DFT results

| Compound | Space group | Method | Result | experiment |
|---|---|---|---|---|
| Nb3S4 (niobium sulfide) | P6_3/m, no. 176 | r2SCAN+rVV10 | volume per atom 19 A^3/atom | - |
| B2 NiAl | - | DFT (PBE) | crystal density 5.88 g/cc; energy relative to competing phases -52 meV atom⁻¹; cohesive energy Ec 4.75 eV per atom; electronic density of states at the Fermi level N(EF) 0.42 per eV per atom | density 5.9 g/cm³ (B2, approximate) |